r2SCAN with spin–orbit coupling gives Rb2PtH6 (Fm-3m) a valence-band spin splitting Δ_v of 0.00 meV, a linear-in-k valence-band spin-splitting parameter of 0.00 eV Å, a spin splitting Δ_CB of 0.00 meV and a linear spin-splitting coefficient of the conduction band of 0.00 eV Å.

HSE predicts that Ni5ZrO4(BO3)2 (#26) has a computed energy gap of 2.97 eV.